[r2SCAN] glassy InGaZnO4, In atom (bonded to 4 O; to 5 O without the defect; 2.74 Å from the defect) at an O vacancy (charge 0; the missing O was bonded to 2 In, 1 Ga and 1 Zn; nearest metals Ga at 1.4 Å, In at 2.0 Å, Zn at 2.5 Å, In at 2.7 Å and Zn at 3.2 Å) (remark: such values missed their lab check, which had only other elements; a learned potential made the glass): ¹¹⁵In NQCC (C_Q) = -129 MHz, ηQ = 0.76